formula & symmetry & system & method & remark & result \\
\hline
RhPd4 & R-3m & (10-11) surface, 9.4 Å film & rev-vdW-DF2 & doubtful: it includes the strain energy of another functional's geometry & surface energy 2.06 J/m² \\
tetragonal VWIr$_{2}$ & P4/mmm & neutral Ir monovacancy, 32-atom cell & HSE03 & - & density of states within about 0.4 eV of the Fermi level 0.604 states/eV per atom \\
monoclinic Ba$_{2}$CN$_{2}$BrI & Cm & neutral Br monovacancy, 28-atom cell & r2SCAN meta-GGA & - & net spin moment of the cell 1 μB; largest spin moment on one atom 0.020 μB \\
BaMnF6 & R-3m & - & DFT (PBEsol) & doubtful & hole mass (harmonic mean over directions) 5.472 m_e \\
HfPdNiAl & P-6m2 & (11-20) surface, 6.2 Å film & DFT (PBEsol) & - & work function 4.49 eV \\
LaIrCoO6 & P312 & (11-20) surface, 7.6 Å film & DFT (PBEsol) & - & density of states within about 0.2 eV of the Fermi level 0.388 states/eV per atom; spin polarisation near the Fermi level -64.90 %; largest spin moment on one atom 1.690 μB \\
ZrTi$_{2}$Sn$_{2}$S$_{10}$ & - & Bi substituting for S (next to 3 Ti) in a sheet, 1 in 30 & r2SCAN meta-GGA & doubtful & work function 5.52 eV \\
NbRh & P2/m & Hf substituting for Nb (site 1 of 2), 1 in 12 & r2SCAN+SOC & doubtful: the cells may differ in a second way, such as a distortion that only some of them made, so their differences needn't come from the stated change & density of states within about 0.4 eV of the Fermi level 0.784 states/eV per atom \\
trigonal PdPtSn & P31m & neutral Sn monovacancy (next to 3 Pd and 6 Pt), 27-atom cell & DFT (PBEsol) & - & density of states within about 0.4 eV of the Fermi level 0.459 states/eV per atom \\
V2Al3 & C2/m & - & r2SCAN meta-GGA & - & lattice constant a 9.136 Å; lattice constant b 3.384 Å; lattice constant c 6.411 Å; density 4.239 g/cm³; mean distance to the nearest neighbour 2.602 Å; mean distance from Al to its 12 nearest neighbours 2.756 Å \\
(100)-oriented tetragonal ScHfIr$_{2}$ surface & I4/mmm & 6.6 Å film & HSE06 hybrid DFT & - & work function 4.32 eV \\
Cs3HSe2O8 & C2/m & K substituting for Cs (9-fold site), 1 in 6 & DFT (PBEsol) & - & substitution energy 0.23 eV \\
hexagonal ZrSe$_{2}$ & P6$_{3}$/mmc & P substituting for Se (site 2 of 2), 1 in 24 & DFT-LDA & doubtful: it includes the strain energy of another functional's geometry & substitution energy 1.38 eV \\
(110)-oriented cubic AuNiSb surface & F-43m & 8.5 Å film & MACE-MPA-0 (machine-learned potential) & - & surface energy 0.69 J/m² \\
monoclinic In$_{2}$S & P2$_{1}$/m & - & HSEsol & - & density of states within about 0.4 eV of the Fermi level 0.184 states/eV per atom \\
K2B2S7 & P-1 & - & r2SCAN meta-GGA & - & lattice constant a 6.848 Å; lattice constant b 8.212 Å; lattice constant c 10.53 Å \\